DFT results

InAlN2 (Pmn21), +1.5% biaxial strain in the (001) plane by DFT-PBE → hole effective mass (harmonic mean over directions) 0.411 m_e, strain energy per atom 5.660 meV atom⁻¹, ⟨σ∥⟩ (tension positive) 4.638 GPa
cubic yttrium(III) oxide by DFT-r2SCAN (remark: doubtful: two programs disagree under PBEsol) → hole effective mass (harmonic mean over directions) 2.669 m_e
HfSnGe2O8 (I-4, No. 82), +0.8% uniaxial strain along [001] by DFT-PBEsol (remark: doubtful) → hole effective mass (harmonic mean over directions) 1.147 m_e
AlB3N4 (Pmm2, No. 25), at 3 GPa by rev-vdW-DF2 (remark: doubtful) → hole effective mass (harmonic mean over directions) 1.121 m_e
GaN (gallium(III) nitride) (P63/mmc, No. 194), at 1.5 GPa by WC → hole effective mass (harmonic mean over directions) 1.551 m_e; vs expt.: GaN (hexagonal, P63mc) at ambient pressure: hole mass 0.6 m_e (298 K)
InSc3O6 (Cm, No. 8) by DFT-PBE → hole effective mass (harmonic mean over directions) 2.789 m_e
ScGa3O6 (R3) by mBJ → hole effective mass (harmonic mean over directions) 2.295 m_e
Cd4Mg2S3Se3 (P3m1, No. 156) by DFT-PBEsol → hole effective mass (harmonic mean over directions) 0.400 m_e
Na5LiS6 (Amm2), -0.75% biaxial strain in the (001) plane by DFT (LDA) → hole effective mass (harmonic mean over directions) 0.938 m_e
Ba2BiNbO6 (Fm-3m, No. 225) by DFT (LDA) → hole effective mass (harmonic mean over directions) 0.343 m_e
GeSi3O8 (C2/m, No. 12), -0.5% biaxial strain in the (100) plane by revPBE+D3(BJ) → hole effective mass (harmonic mean over directions) 1.266 m_e
Ga3Al2N5 (R3m, No. 160) by BLYP+D3(BJ) → hole effective mass (harmonic mean over directions) 0.578 m_e
CuSbCl4 (P2/m) by DFT (LDA) (remark: doubtful) → hole effective mass (harmonic mean over directions) 1.048 m_e
GePbC2 (P-6m2, No. 187) by DFT (LDA) (remark: doubtful) → hole effective mass (harmonic mean over directions) 0.818 m_e
Ruddlesden-Popper distrontium stannate (I4/mmm, No. 139), +0.5% biaxial strain in the (001) plane by PBEsol+D3 → hole effective mass (harmonic mean over directions) 1.317 m_e
MgCdZn2Si2O8 (C2, No. 5), -1.5% biaxial strain in the (010) plane, other dimensions held by WC (remark: doubtful) → hole effective mass (harmonic mean over directions) 2.801 m_e